At the r²SCAN level, a pair made of a N-for-P substitution and a vacant P site in cubic GaP (charge -1, C1 symmetry, local vibrational mode: the 2nd highest of 3) shows a share of the mode's kinetic energy (on the defect's N) of 0.92, a share of the mode's kinetic energy (on a Ga 2.06 Å from the defect's N) of 0.02 and an angle of the motion from a ⟨110⟩ direction (for the defect's N) of 14 degrees.